Simulation summary

LAK on r²SCAN geometries run on amorphous ternary oxide containing indium and gallium in a mole ratio of 2 to 1, O atom (bonded to 4 In; 2.86 Å from the defect) at an O vacancy holding one H (charge +1; as H on metal; the missing O was bonded to 4 In; nearest metals In at 2.2 Å, In at 2.2 Å, In at 2.4 Å, In at 2.6 Å and In at 3.6 Å) (remark: such values missed their lab check; a learned potential made the glass) finished: ¹⁷O quadrupolar coupling constant C_Q = 2.82 MHz
r²SCAN run on amorphous ternary oxide containing indium and zinc in a mole ratio of 1 to 1, O atom (bonded to 1 In and 3 Zn; to 1 In and 2 Zn without the defect; 3.09 Å from the defect) at an O vacancy holding one H (charge +1; as H on metal; the missing O was bonded to 1 In and 3 Zn; nearest metals In at 1.8 Å, Zn at 2.1 Å, Zn at 2.3 Å, Zn at 3.1 Å and Zn at 3.3 Å) (remark: such values missed their lab check; a learned potential made the glass; includes a lasting rearrangement of the glass) finished: ¹⁷O quadrupolar coupling constant C_Q = -3.47 MHz, EFG asymmetry parameter η = 0.59
r²SCAN run on amorphous multicomponent oxide with In, Ga and Zn cations in a mole ratio of 5:1:6, O atom (of a hydroxyl; neighbours Zn at 2.02 Å (which has 4 O), Zn at 2.04 Å (5 O), In at 2.42 Å (5 O); H at 0.981 Å; 0.98 Å from the defect) at interstitial H (charge -1; as a hydroxyl; nearest metals Zn at 2.3 Å, Zn at 2.6 Å, In at 2.7 Å, In at 2.9 Å and In at 2.9 Å) (remark: such values missed their lab check; a learned potential made the glass; it may ionize in a larger cell; metals trap two of the electrons, and in HSE06 such forms are almost never as stable as charge +1; includes a lasting rearrangement of the glass) finished: ¹⁷O quadrupolar coupling constant C_Q = -5.51 MHz, EFG asymmetry parameter η = 0.40
r²SCAN run on amorphous In-Ga oxide (In:Ga = 1:1), O atom (bonded to 3 In and 1 Ga; 3.93 Å from the defect) at an O vacancy holding one H (charge -1; as H on metal; the missing O was bonded to 2 In and 1 Ga; nearest metals Ga at 1.5 Å, In at 1.8 Å, In at 2.3 Å, Ga at 3.0 Å and Ga at 3.3 Å) (remark: such values missed their lab check; a learned potential made the glass; it may ionize in a larger cell; metals trap two of the electrons, and in HSE06 such forms are almost never as stable as charge +1) finished: ¹⁷O quadrupolar coupling constant C_Q = 3.10 MHz, EFG asymmetry parameter η = 0.75
HSE06 on r²SCAN geometries run on amorphous Ga-Zn oxide (Ga:Zn = 1:2), O atom (bonded to 1 Ga and 2 Zn; 3.10 Å from the defect) at an O vacancy (charge 0; the missing O was bonded to 2 Ga and 2 Zn; nearest metals Ga at 1.5 Å, Zn at 1.5 Å, Ga at 1.9 Å, Zn at 2.9 Å and Ga at 3.5 Å) (remark: such values missed their lab check; a learned potential made the glass) finished: ¹⁷O quadrupolar coupling constant C_Q = 4.80 MHz
HSE06 on r²SCAN geometries run on amorphous multicomponent oxide with In, Ga and Zn cations in a mole ratio of 2:1:3, O atom (bonded to 2 In and 2 Zn; 3.63 Å from the defect) at an O vacancy holding two H (charge +2; as one H on metal and a hydroxyl; the missing O was bonded to 2 In and 2 Zn; nearest metals In at 2.1 Å, In at 2.2 Å, Zn at 2.6 Å, Zn at 3.1 Å and Zn at 3.2 Å) (remark: such values missed their lab check; a learned potential made the glass; the sign means little, as η is near 1) finished: ¹⁷O quadrupolar coupling constant C_Q = -3.23 MHz
HSE06 on r²SCAN geometries run on amorphous ternary oxide containing indium and gallium in a mole ratio of 1 to 2, O atom (bonded to 3 In and 1 Ga; 2.96 Å from the defect) at an O vacancy holding two H (charge 0; as two H on metals; the missing O was bonded to 2 Ga; nearest metals Ga at 1.7 Å, Ga at 1.9 Å, Ga at 2.6 Å, In at 3.4 Å and In at 3.5 Å) (remark: such values missed their lab check; a learned potential made the glass; includes a lasting rearrangement of the glass) finished: ¹⁷O quadrupolar coupling constant C_Q = 1.64 MHz
LAK on r²SCAN geometries run on amorphous ternary oxide containing gallium and zinc in a mole ratio of 5 to 1, O atom (bonded to 2 Ga and 1 Zn; 3.90 Å from the defect) at interstitial H (charge -1; as a hydroxyl; nearest metals Ga at 2.3 Å, Zn at 2.4 Å, Ga at 2.6 Å, Ga at 3.1 Å and Zn at 3.2 Å) (remark: such values missed their lab check; a learned potential made the glass; metals trap two of the electrons) finished: ¹⁷O quadrupolar coupling constant C_Q = 5.02 MHz
HSE06 on r²SCAN geometries run on amorphous multicomponent oxide with In, Ga and Zn cations in a mole ratio of 2:1:2, O atom (bonded to 1 In and 3 Zn at 1.91 to 2.32 Å), non-defective cell, melt-quench realization 7 (remark: such values missed their lab check; a learned potential made the glass) finished: ¹⁷O quadrupolar coupling constant C_Q = 1.02 MHz
r²SCAN run on amorphous Ga2O3, O atom (bonded to 3 Ga; 2.66 Å from the defect) at interstitial H (charge -1; as a hydroxyl; nearest metals Ga at 2.4 Å, Ga at 2.5 Å, Ga at 2.6 Å, Ga at 2.6 Å and Ga at 2.9 Å) (remark: such values missed their lab check; a learned potential made the glass; metals trap two of the electrons; includes a lasting rearrangement of the glass) finished: ¹⁷O quadrupolar coupling constant C_Q = 6.09 MHz, EFG asymmetry parameter η = 0.21
HSE06 on r²SCAN geometries run on amorphous multicomponent oxide with In, Ga and Zn cations in a mole ratio of 3:1:2, O atom (bonded to 3 In and 1 Ga; 3.21 Å from the defect) at an O vacancy holding one H (charge +1; as H on metal; the missing O was bonded to 1 In and 2 Zn; nearest metals Zn at 1.9 Å, Zn at 2.0 Å, In at 2.1 Å, In at 3.3 Å and Ga at 3.4 Å) (remark: such values missed their lab check; a learned potential made the glass) finished: ¹⁷O quadrupolar coupling constant C_Q = 2.72 MHz
HSE06 on r²SCAN geometries run on amorphous Ga-Zn oxide (Ga:Zn = 2:1), O atom (bonded to 3 Ga at 1.84 to 1.94 Å), defect-free, quenched sample 4 (remark: such values missed their lab check; a learned potential made the glass) finished: ¹⁷O quadrupolar coupling constant C_Q = 4.33 MHz
HSE06 on r²SCAN geometries run on amorphous multicomponent oxide with In, Ga and Zn cations in a mole ratio of 1:3:2, O atom (bonded to 1 In, 1 Ga and 1 Zn; 2.93 Å from the defect) at an O vacancy holding one H (charge +1; as H on metal; the missing O was bonded to 2 In, 1 Ga and 1 Zn; nearest metals In at 2.0 Å, Zn at 2.1 Å, In at 2.4 Å, Ga at 3.0 Å and Ga at 3.3 Å) (remark: such values missed their lab check; a learned potential made the glass) finished: ¹⁷O quadrupolar coupling constant C_Q = 3.10 MHz
LAK on r²SCAN geometries run on low-density a-InGaZnO4 model with ρ = 4.75 g·cm⁻³, O atom (bonded to 2 In, 1 Ga and 1 Zn; 3.08 Å from the defect) at an O vacancy holding one H (charge -1; as H on metal; the missing O was bonded to 3 In; nearest metals In at 1.7 Å, In at 1.7 Å, In at 2.2 Å, Zn at 3.1 Å and Zn at 3.3 Å) (remark: such values missed their lab check; a learned potential made the glass; it may ionize in a larger cell; metals trap two of the electrons, and in HSE06 such forms are almost never as stable as charge +1; the sign means little, as η is near 1) finished: ¹⁷O quadrupolar coupling constant C_Q = -2.53 MHz
HSE06 on r²SCAN geometries run on amorphous ternary oxide containing indium and zinc in a mole ratio of 1 to 3, O atom (bonded to 4 Zn; 3.90 Å from the defect) at an O vacancy holding one H (charge +1; as H on metal; the missing O was bonded to 1 In and 3 Zn; nearest metals In at 1.8 Å, Zn at 2.1 Å, Zn at 2.2 Å, Zn at 2.2 Å and In at 3.3 Å) (remark: such values missed their lab check; a learned potential made the glass) finished: ¹⁷O quadrupolar coupling constant C_Q = 3.57 MHz
LAK on r²SCAN geometries run on amorphous ternary oxide containing gallium and zinc in a mole ratio of 1 to 1, O atom (bonded to 1 Ga and 2 Zn; 3.03 Å from the defect) at interstitial H (charge +1; as a hydroxyl; nearest metals Zn at 2.4 Å, Zn at 2.4 Å, Zn at 2.6 Å, Ga at 2.7 Å and Zn at 2.7 Å) (remark: such values missed their lab check; a learned potential made the glass; includes a lasting rearrangement of the glass) finished: ¹⁷O quadrupolar coupling constant C_Q = 3.41 MHz